Computed values

According to rev-vdW-DF2 on r²SCAN+rVV10 geometries, the reaction Hf-O + H2S → Hf-SH + H-O of one molecule with one Hf-O bond in HfSiO4 glass (mean of representative bonds, n = 3) (remark: the same calculation in r2SCAN+rVV10 missed its lab check on reaction energies; a learned potential made the glass; the search is unsure in glasses with a metal; many such bonds gave no path; at some sites the attacked bond doesn't fully break; at some sites it includes a lasting rearrangement of the glass) has a net reaction energy E_rxn (reference: molecule in vacuum and empty glass matrix, negative values favorable) of 0.93 eV.
At the level of a mean-field microkinetic model on r²SCAN+rVV10//rev-vdW-DF2 (worse than guessing on published processes), thermal ALD of molybdenum films on Mo(111) from MoO2Cl2, with Si2H6 as the second reactant (doses: 10 Pa for 2 s then 100 Pa for 10 s, with 5 s purges) (remark: this model missed its lab check; some by-products' volatility is assumed; a real surface may go on oxidising; no growth of Mo, with solid SiO2 favoured; that may be false, as this functional puts deposition too far uphill) shows a net Mo gain per ALD cycle at a substrate temperature of 100 °C of 0.00 atoms/nm², a net Mo gain per ALD cycle at a substrate temperature of 200 °C of 0.00 atoms/nm² and a net Mo gain per ALD cycle at a substrate temperature of 300 °C of 0.00 atoms/nm².
According to HSE06 on r²SCAN geometries, an In atom (bonded to 6 O at 2.12 to 2.59 Å) in amorphous In-Ga-Zn-O (In:Ga:Zn = 2:1:3) (no defects, quench #5) (remark: such values missed their lab check, which had only other elements; a learned potential made the glass; the sign means little, as η is near 1) has a ¹¹⁵In NMR quadrupolar coupling parameter C_Q of -193 MHz.
According to DFT-r2SCAN, an O atom (bonded to 3 In and 1 Zn; 3.71 Å from the defect) at interstitial H (charge +1; as a hydroxyl; nearest metals Zn at 2.4 Å, Zn at 2.4 Å, Zn at 2.5 Å, Zn at 2.6 Å and In at 2.8 Å) in amorphous In-Zn oxide (In:Zn = 1:2) (remark: not checked against measurements; a learned potential made the glass; without the cell's charged background, about 0.2 eV higher per unit of positive charge; with the core hole its sign may differ) has an initial-state O 1s core-level binding energy shift relative to the O average in the defect-free film of 0.52 eV and a defect-induced initial-state shift in the O 1s binding energy of the same atom of 0.05 eV.